First-principles data

[rigid-ion Morse (force field)] monoclinic BaSrTi2O6 (BST50) in No. 6 (remark: doubtful): atomic volume = 12.4 Å³ per atom
[DFT (r2SCAN)] rhombohedral CuZnSe2 in No. 160: calculated energy band gap = 0.00 eV
[PET-OMat-S (machine-learned potential)] tetragonal Mn2CdZn in No. 123: ΔHf = 0.16 eV/atom
[SevenNet-0 (machine-learned potential)] Sr2RuSnO6 in I4/m, +0.8% uniaxial strain along [001]: strain energy = 0.444 meV/atom, uniaxial stress (tension positive) = 1.317 GPa